In the lab, ZnGeN2 (Pna21) shows a band gap of 3.3 eV (approximate value). Within PBEsol+SOC, ZnGeN2 [P63/mmc] is found to have a calculated band gap of 0.00 eV.

BaAgGa3 [I4mm] (+1.6% equibiaxial strain in (001)) was studied in HSE, where its calculated band gap equals 0.00 eV.

Ba2SrO3 [P-3m1] was studied in WC, where its calculated band gap equals 2.26 eV.

Measurements on Si0.8Ge0.2 (alloy, amorphous) find an optical gap of 1.62 eV (film, hydrogenated (a-Si1-xGex:H), glow discharge). Within DD-PBE0, GeSi4 [I-4m2] is found to have a calculated band gap of 0.91 eV.

Mg2NiN2 [C2/m] (+3% biaxial (001) strain at constant perpendicular cell length) was studied in HSE (remark: doubtful), where its calculated band gap equals 1.01 eV.

Within rMS-RPBEl, SrCuNiP2 [I-4m2] is found to have a calculated band gap of 0.00 eV.

KAu2PSe4 [I222] (at a pressure of 1.5 GPa) was studied in GW (G0W0 from r²SCAN), where its calculated band gap equals 1.83 eV.

Within DD-RSH-CAM+SOC, Sr4CdHgAs4 [Cm] (-0.5% equibiaxial strain in (001)) is found to have a calculated band gap of 0.89 eV.